Calculated properties

When NiPdIn2 in Fm-3m is calculated with r2SCAN, the real permittivity ε′ at 633 nm is 4.6 and the imaginary dielectric function ε2(633 nm) is 13.

We ran r2SCAN on Ni9Sn2Ta in P4/mmm and found that its real permittivity ε′ at 633 nm is -6.2 and its imaginary dielectric function ε2(633 nm) is 25.

When Ni2GaGe3 in C2221 is calculated with r2SCAN, the real permittivity ε′ at 633 nm is 1.9 and the imaginary dielectric function ε2(633 nm) is 26.

We ran r2SCAN on Al2Ga9Mg in P6/mmm and found that its real permittivity ε′ at 633 nm is -56 and its imaginary dielectric function ε2(633 nm) is 16.